Calculated properties

| crystal | symmetry | case | functional | strain energy Es [meV atom⁻¹] | ⟨σ∥⟩ (tension positive) [GPa] |
|---|---|---|---|---|---|
| AuIn4 | Ccce | +2% biaxial strain in the (010) plane | PET-MAD-S 1.6 (machine-learned potential) | 2.745 | 0.756 |
| fluorite-type CoSi2 | - | +3% biaxial strain in the (001) plane, other dimensions held | GFN1-xTB (tight binding) | 25.95 | 9.066 |